compound & symmetry & theory & result \\
\hline
orthorhombic PtK2O2 & Cmc21 & DFT-r2SCAN & electron mass (along a) 1.4 m_e; electron mass (along c) 6.5 m_e; electron mass (along b) 20 m_e \\
triclinic C9H9NO5S & P-1 & r2SCAN+rVV10 & electron mass (along a) 2.8 m_e; electron mass (at 13° from [011]) 25 m_e \\
monoclinic CsC6HO4Cl2·2H2O & P21/c & r2SCAN+rVV10 & electron mass (along b) 1.2 m_e \\
tetragonal CdMgS2 & I-42d & DFT-r2SCAN & electron mass (in the ab plane) 0.25 m_e; electron mass (along c) 0.26 m_e \\
monoclinic PuTl2I4Br2 & C2/m & r2SCAN+rVV10 & electron mass (at 3° from a) 3.6 m_e; electron mass (along b) 9.6 m_e; electron mass (at 3° from the normal to the ab plane) 46 m_e \\
orthorhombic Pa2O5H2 & Cmmm & DFT-r2SCAN & electron mass (along a) 2.4 m_e; electron mass (along b) 3.0 m_e; electron mass (along c) 30 m_e \\
orthorhombic KAsH2 & Pmmn & DFT-r2SCAN & electron mass (along a) 0.44 m_e; electron mass (along b) 0.47 m_e; electron mass (along c) 0.51 m_e \\
Na2MgScF7 & Imma & DFT-r2SCAN & electron mass (along b) 2.0 m_e; electron mass (along a) 2.3 m_e; electron mass (along c) 2.6 m_e \\